TiHfZrTaSe<sub>8</sub> (space group #8), at a pressure of 4 GPa | optB88-vdW | density of states within about 0.4 eV of the Fermi level: 0.358 states/eV per atom
BaNi2Ga5 (space group Immm) | r²SCAN | bulk modulus: 70 GPa
MnPdO<sub>4</sub> (space group #14) | SevenNet-l3i5 (machine-learned potential) (remark: without LO-TO splitting) | top optical phonon: 590 cm-1
InAlTe<sub>2</sub> (space group #8), +3% [100] uniaxial strain | SevenNet-l3i5 (machine-learned potential) | volume: 33.6 Å³/atom